With r2SCAN+rVV10, we obtain for the clean RuO₂(110) surface with an adsorbed Bi_4 cluster (lowest total energy among the structures sampled, no cluster-surface reaction) (remark: this method missed its lab check; the slab's magnetism may be an artefact) a −E_form per atom of the adsorbed cluster, relative to isolated adatoms (positive = stable) of 0.45 eV, a reaction energy for cluster(N) → cluster(N−1) + isolated adatom, all adsorbed of 0.57 eV, a cluster binding energy per atom with respect to atoms in vacuum (> 0 if bound) of 2.91 eV and a binding energy relative to separate adsorbed clusters of 2 and 2 atoms (positive if bound) of 0.02 eV.
Calculations on Nb_2 cluster on clean Si-Co-Si-trilayer-terminated CoSi₂(111) (lowest total energy among the structures sampled, no cluster-surface reaction) with RPBE (remark: the same calculation in r2SCAN+rVV10 missed its lab check) yield a −E_form per atom of the adsorbed cluster, relative to isolated adatoms (positive = stable) of -1.04 eV, a reaction energy for cluster(N) → cluster(N−1) + isolated adatom, all adsorbed of -2.08 eV, an E_f/atom, referenced to the bulk metal of 0.59 eV and a cluster binding energy per atom with respect to atoms in vacuum (> 0 if bound) of 5.79 eV.